Simulation summary

Q: What does HSE06 on a learned potential's paths give for Ca migration by the vacancy mechanism in Ca2MnSbO6 in P21/m (charge: 2, path: the easiest)?
A: The E_mig is 2.38 eV.

Q: What does HSE06 give for Gd_Ga in Ga2AlN3 in Imm2 (remark: 4f levels left out)?
A: The (+/0) CTL above the VBM is 0.05 eV and the (+/0) CTL below the CBM is 3.71 eV.